Calculated properties

At the SOGGA level, CrW₄Ta₃(110) in P4/mmm (11.1 Å film) shows a computed band gap of 0.00 eV.
According to WC, Ni₂W(110) in Immm (8.5 Å film) has a computed band gap of 0.00 eV.
According to r2SCAN+SOC, the (101) surface of MgTi2Pt2 in P4/mbm (9.6 Å film) has a computed band gap of 0.00 eV.
According to DFT (LDA), In₂AuPd(110) in P4/mmm (9.4 Å film) has a computed band gap of 0.00 eV.